{"compound": "SeZn", "system": "Zn-site Al (Al_Zn), charge +1, atom: Se with 1 Al at 2.41 Å and 3 Zn at 2.51 Å, 2.4 Å from the defect", "method": "HSE06 ΔSCF on r2SCAN geometries", "remark": "such values missed their lab check, which had only other elements", "Se 3d core-electron binding energy shift (ΔCEBE) relative to the pristine lattice [eV]": 0.71}